crystal, space group, case, theory, result, observed
Al1 As3 Ga2, "Imm2, orthorhombic", -, DFT (PBEsol), lattice constant a 4.028 Å; lattice constant b 12.07 Å; lattice constant c 5.681 Å; density 4.705 g/cm³; mean distance to the nearest neighbour 2.461 Å; shortest distance between two atoms 2.458 Å, -
O2 Ti1, "P3121, trigonal", -, DFT (PBE), lattice constant a 5.756 Å; lattice constant c 6.327 Å; density 2.192 g/cm³; mean distance to the nearest neighbour 1.822 Å; shortest distance between two atoms 1.822 Å, O2 Ti1 (phase not stated): density = 4.2 g/cm³ (300 K)
Cu1 O3 Sr2, "Immm, orthorhombic", "Y-for-Sr substitution (Y_Sr), dopant: Y, 10%", DFT (PBE), lattice constant a 3.506 Å; lattice constant b 3.957 Å; lattice constant c 12.75 Å; mean distance from the doped site to its 7 nearest neighbours 2.426 Å; change in volume per atom -1.414 %, -
Al1 As2 B1, "R3m, rhombohedral", "C-for-As substitution (C_As) (next to 1 B), site fraction 1/14", DFT-LDA, lattice constant a 3.581 Å; lattice constant c 18.21 Å; mean distance from the doped site to its nearest neighbour 1.569 Å; change in volume per atom -4.963 %, -